## the gas-phase reaction Zn(NEtMe)2 + H2O → Zn(NEtMe)(OH) + HNEtMe
ωB97M-V//PBE0-D3(BJ) results
remark: not checked against measurements; the saddle lies below the separated products; the reactants first form a complex; the barrier from the reactants' complex may be much higher
activation enthalpy at 298 K (one step, from separated reactants): -26.2 kJ/mol
Gibbs energy of activation at 298 K and 1 bar (one step, from separated reactants): 21 kJ/mol
Gibbs energy of activation at 500 K and 1 bar (one step, from separated reactants): 52 kJ/mol
Gibbs energy of activation at 700 K and 1 bar (one step, from separated reactants): 84 kJ/mol

## O/PtSi(010), MnP-type substrate, O coverage of 8.2 atoms/nm² after random deposition and anneal, averaged over 2 configurations, surface cell area 134 Å²
PBEsol with spin–orbit coupling + Boltzmann transport results
remark: the same calculation in r2SCAN missed its lab check on pure metals
diffuseness 1 - p of electron scattering (share of drift momentum lost, 0 if specular): 0.639
added resistivity times thickness per surface of a thick film (averaged over current directions): 17.73 μΩ cm nm
added resistivity times thickness per surface of a thick film (current along [100]): 17.61 μΩ cm nm
added resistivity times thickness per surface of a thick film (current along [001]): 17.77 μΩ cm nm

## e + NbO2Br → O + NbOBr+ + 2e (dissociative ionization, gas phase)
CCSD(T)//ωB97X-D3(BJ) results
remark: not checked against measurements; some of this molecule's thresholds have a large triples correction
thermochemical threshold energy at 0 K: 14.63 eV

## F interstitial in low-density amorphous InGaZnO4 (5.24 g/cm³), fluoride site at q = -1, bond lengths F–Zn 1.94 Å and F–Ga 2.02 Å, EF at the CBM, referenced to ½F2
DFT-HSE06 results
remark: a learned potential made the glass; not checked against measurements; one site in one model; includes a lasting rearrangement of the glass
formation energy (charge -1): -3.19 eV

## reaction SiOCH(CH3)2* → CH3CH(CH3)O* + Si* on Si-terminated C49-TiSi2(021) (axes a < c < b)
harmonic transition-state theory on rev-vdW-DF2 results
remark: this method missed its lab check on barriers
log10 of the forward rate constant in s⁻¹ (200 °C): 3.3
log10 of the forward rate constant in s⁻¹ (300 °C): 4.9
log10 of the forward rate constant in s⁻¹ (400 °C): 6.0
log10 of the backward rate constant in s⁻¹ (300 °C, per site at unit coverages): 2.9

## Ga dangling bond (backed by three N) with added F near the interface of Al2O3 on Al0.25Ga0.75N(0001), 0.8 Å deep in Al0.25Ga0.75N, interface 1, Ga-face (0001) Al0.25Ga0.75N/Al2O3
DFT-r2SCAN results
remark: one site in one model; shallow levels aren't counted; a lower structure may be missing; the passivant also bonds to other atoms
stable charge across the gap of Al0.25Ga0.75N: 0.00 e

## anatase TiO2 with 1 Mg for Ti and 1 O vacancy in 8 formula units, lowest arrangement found, stress-free, space group Cm, the ideal anatase cell's axes a ≤ b, single domain at 0 K and fixed strain
DFT-PBEsol results
remark: the same calculation in r2SCAN+rVV10 missed its lab check; the anatase cell is probably only metastable; seems to include a switch that may be irreversible; the cell is polar, so this may be a frozen ferroelectric's response
permittivity between fields of ±1 MV/cm (along b): 102
polarization induced by 1 MV/cm (along b, in the stiffer sense): 3.17 μC/cm²
energy density stored at 1 MV/cm (along b, in the stiffer sense): 1.48 J/cm³
polarization induced by 1 MV/cm (along b, in the softer sense): 14.62 μC/cm²
energy density stored at 1 MV/cm (along b, in the softer sense): 1.77 J/cm³

## the aqueous oxidation of the Si-Si bond of SiHF-Si on an edge of a ten-atom cage cut from silicon and capped with H, as on a (100) face (a cluster model of silicon) by peracetic acid, 3 further explicit waters, etchant at 1 mol/L, multistep oxidation
r2SCAN-D4/SMD//B3LYP-D4 results
remark: this method missed its lab check
Gibbs energy of the reactant complex relative to the separated reactants (25 °C): 23.9 kJ/mol
Gibbs energy of the intermediate relative to the separated reactants (adduct, 25 °C): 28.4 kJ/mol
Gibbs energy of the product complex relative to the separated reactants (25 °C): -465.7 kJ/mol

## substrate-free ZrO2 film 5 cation layers thick, cut parallel to the (-111) plane of the monoclinic P21/c crystal, 5 H2O(ads) per side per cell, cell area 44 Å²
r2SCAN on r2SCAN+rVV10 geometries results
remark: not checked against measurements
energy relative to the bulk monoclinic (P21/c) phase and free H2O at 0 K: -189.6 meV per cation

## gaseous isopropoxodimethylgallium (GaMe2(OiPr)), C atom (bonded to H, O and 2 C), isolated molecule
RPBE ΔSCF on r2SCAN+rVV10 geometries results
remark: its lab check passed, but lacked some of these elements
core-level C 1s binding energy (from the vacuum level, calibrated to one measured line): 291.52 eV
core-level C 1s binding-energy shift (relative to C bonded to 4 H in gaseous CH4): 0.68 eV

## process SnF(g) + e⁻ → Sn⁺(g) + F(g) + 2e⁻
B2GP-PLYP-D3(BJ)//ωB97X-D3(BJ) results
remark: not checked against measurements
thermochemical threshold energy at 0 K: 11.96 eV

## the gas-phase dissociation (SiMe2OMe)2O → CH3Si(O)(CH3)OCH3 + SiMe2(OMe), parent molecule: 1,3-dimethoxytetramethyldisiloxane
ωB97M-V//ωB97X-D3(BJ) results
remark: not checked against measurements
bond dissociation energy at 0 K: 6.11 eV

## Ca3Cu2Al7 (No. 166), cell and coordinates from the r²SCAN meta-GGA
r2SCAN + Boltzmann transport with a constant mean free path results
remark: not checked against measurements
transverse orbital magnetoresistance Δρ/ρ (averaged over three axes, with field times mean free path at 100 T nm): 2.6 %
transverse orbital magnetoresistance Δρ/ρ (averaged over three axes, with field times mean free path at 1000 T nm): 58 %
longitudinal orbital magnetoresistance Δρ/ρ (averaged over three axes, with field times mean free path at 100 T nm): 1.0 %
longitudinal orbital magnetoresistance Δρ/ρ (averaged over three axes, with field times mean free path at 1000 T nm): 18 %

## reaction cyclo[CH2CH2CH2CH2CH2CH2]* → cyclo[CH2CH2CH2CH2CH2CH]* + H* on Si-terminated hexagonal MoSi2(10-11)
RPBE//rev-vdW-DF2 results
remark: the reactant is unbound in this method, so this means little
activation barrier from the adsorbed reactant: 1.83 eV

## aqueous oxidation of the Si-C bond of SiF3-CH3 (a cluster model of a low-k organosilicate) by peracetic acid, with 3 extra water molecules treated explicitly, 1 mol L⁻¹ etchant, oxidation via a multistep mechanism
PBE0-D3(BJ)/SMD//B3LYP-D4 results
remark: this method missed its lab check
Gibbs energy barrier at 25 °C (largest rise from the reactants or any minimum reached first): 122.3 kJ/mol
log10 of the Eyring rate per bond in s⁻¹ (25 °C, 1 mol/L of etchant): -8.6

## amorphous Al2O3 with 7.2 OH/nm², reaction O-H* + MoO2Cl2 → O-MoO2Cl* + HCl at a full inhibitor layer of methanethiol (bound by MeSH + OH* → CH3S* + H2O; 4.5 per nm²), less one molecule per cell,, simulation cell cross-section 1.11 nm²
optB88-vdW//r2SCAN+rVV10 results
remark: not checked against measurements; one patch of a glass that a learned potential made; the separated products may be too high; the slab has a lower form
reaction energy (from the separated reactants to the separated products): -0.33 eV